First-principles data

[PBEsol] Co2MnGa (P4/mmm, no. 123), P4/mmm order with 67% unlike pairs: atomic volume = 11.2 Å³/atom
[PBEsol] MgAu2CoC (P4/mmm, no. 123), on the lattice of MgRh2CoC: S-wave velocity of the polycrystalline material = 2.259 km/s, Debye temperature from elastic constants = 331.2 K
[PBEsol+SOC] AgMnS2 (P6_3/mmc, no. 194): net spin moment = 0.52 μB/atom
[r2SCAN] Ti6GeSb (Pm-3, no. 200): DOS near EF (about ±0.2 eV) = 1.480 states/eV per atom
[PET-OMat-S (machine-learned potential)] Y6ScInN8 (P2/m) (remark: without LO-TO splitting): top zone-centre optical mode = 559 cm^-1
[PBEsol] ordered W1.5Mo1.5Ni (P4mm, no. 99), +4.5% shear strain between [001] and [110]: DOS near EF (about ±0.2 eV) = 0.812 states/eV per atom, total energy per atom referenced to zero strain = 13.97 meV atom⁻¹, shear stress = 6.934 GPa
[r2SCAN] SbTeCl, atomically thin sheet (remark: doubtful): E_vac − E_VBM = 5.71 eV
[HSE06] TiMo5NiPt (Pmm2, no. 25), on the lattice of TiTa5NiPt: DOS near EF (about ±0.2 eV) = 0.774 states/eV per atom
[r2SCAN+rVV10] ordered Sn0.75Si0.75Ge0.5C (P3m1, no. 156), at 3 GPa: atomic volume = 16.2 Å³/atom
[r2SCAN] Mg3GaSn4 (Pmmm, no. 47), -1% biaxial strain in the (001) plane: DOS near EF (about ±0.2 eV) = 0.405 states/eV per atom
[r2SCAN] Ti2Ta5 (I4/mmm, no. 139): atomic volume = 17.9 Å³/atom
[r2SCAN] SrRu2GeAs (Fmm2, no. 42), Fmm2 order: crystallographic density Dx = 7.529 g/cc, average distance from each atom to its closest neighbor = 2.609 Å, unit cell dimension a = 6.023 Å, lattice constant b = 18.07 Å, length of lattice vector c = 10.64 Å
[r2SCAN+rVV10] Ti5MnRh4 (P4/mmm, no. 123): DOS near EF (about ±0.2 eV) = 0.660 states/eV per atom
[r2SCAN] MoCu2B4 (Immm, no. 71), +1.5% uniaxial strain along [010]: longest Cu bond length in the first coordination shell = 2.330 Å, mean transverse normal strain = -0.392 %
[r2SCAN-L] HfZrNbN3 (P3m1, no. 156): calculated VBM–CBM gap = 0.00 eV
[SevenNet-0 (machine-learned potential)] MoAs (Cmcm), on the lattice of NbAs: VRH shear modulus G = 27.41 GPa, polycrystalline Young's modulus (Hill) = 75.14 GPa, isotropic Poisson ratio (VRH) = 0.371, polycrystalline longitudinal sound velocity = 4.071 km/s, S-wave velocity of the polycrystalline material = 1.846 km/s, Debye temperature from elastic constants = 238.1 K
[HSE06] Rb2SnH5F (I4mm, no. 107): crystallographic density Dx = 3.215 g/cc, average distance from each atom to its closest neighbor = 2.126 Å, unit cell dimension a = 5.937 Å, length of lattice vector c = 9.193 Å, mean bond length between the Sn site and its 6 nearest neighbours = 1.891 Å
[PBEsol] CoTeO (P4/nmm): DOS near EF (about ±0.4 eV) = 0.700 states/eV per atom, highest Γ-point phonon frequency of the simulation cell = 619.0 cm^-1
[SOGGA11-X] orthorhombic CsPbBr3, -2.4% uniaxial strain along [010], other dimensions held: threshold energy for strong absorption (10 per micrometer) = 6.134 eV, reflectance R at λ = 589 nm = 9.343 %, refractive index at a wavelength of 589 nm = 1.880, k (589 nm) = 0.000, refractive index at a wavelength of 193 nm = 2.901, k (193 nm) = 0.554
[PBEsol] Ca2LaPt2PdGe3 (Amm2, no. 38): frequency of the lowest Γ-point optical mode (negative values denote imaginary frequencies) = 63.77 cm^-1
[PBEsol] YHfPt6 (Cmmm, no. 65), Cmmm order: DOS near EF (about ±0.4 eV) = 0.461 states/eV per atom, ΔE vs. P4/mmm order = 5.615 meV atom⁻¹
[r2SCAN] Mg2PbZnS4 (P3m1): CBM effective mass = 0.77 m_0
[r2SCAN+D3(BJ)] P4SO6 (P21/c), at 1 GPa: mh* (harmonic average over directions) = 0.852 m_0
[LDA] MgPbP2 (I-42d, no. 122), +2.4% uniaxial strain along [001]: threshold energy for strong absorption (10 per micrometer) = 1.232 eV, reflectance R at λ = 589 nm = 35.70 %, refractive index at a wavelength of 589 nm = 3.280, k (589 nm) = 1.444, refractive index at a wavelength of 193 nm = 1.301, k (193 nm) = 2.361
[PBEsol] HfSn3O8 (P2): calculated min. direct gap = 2.309 eV
[MACE-MPA-0 (machine-learned potential)] LuZnSbO (P4/nmm, no. 129) (remark: doubtful: it relaxed to a cell whose proportions differ from the given one's by over 8%): elastic stiffness constant C44 = 2.47 GPa, isotropic Poisson ratio (VRH) = 0.430
[r2SCAN] Cs2TlRhCl6 (Fm-3m, no. 225): calculated min. direct gap = 1.942 eV
[PET-OMat-S (machine-learned potential)] Ir2Pt2Cu3 (C2/m): formation energy from the elements = 0.02 eV atom⁻¹
[LDA (VWN)] UReB3 (P6_3/mmc, no. 194), +3.6% biaxial strain in the (0001) plane: DOS near EF (about ±0.2 eV) = 0.852 states/eV per atom
[AM05] ordered Mg0.5Cd0.5Se0.5Te0.5 (R3m, no. 160): CBM effective mass = 0.12 m_0
[SevenNet-0 (machine-learned potential)] Co3PdGe4 (C2/m, no. 12): B0 = 147 GPa
[PBEsol] Ir7Ni (Fm-3m, no. 225), +1.5% uniaxial strain along [110]: atomic volume = 13.9 Å³/atom